Compound; Case; Theory; Remark; Bonded O–H distance [Å]; Bonded O–Si distance [Å]; Substrate–adsorbate bond distance d(O–Mn) [Å]
α-cristobalite SiO2(101) surface with 4.9 single silanol groups per nm²; "surface O atom (bonded to H and Si, and to Mn of the adsorbate; level with the adsorbate-free surface's top heavy atom) beside the adsorbed product of the step O-H* + Mn(EtCp)2 → O-Mn(EtCp)* + EtCpH, 0.61 nm⁻² coverage"; r2SCAN+rVV10; the product may have lower forms; 0.96; 1.65; 2.36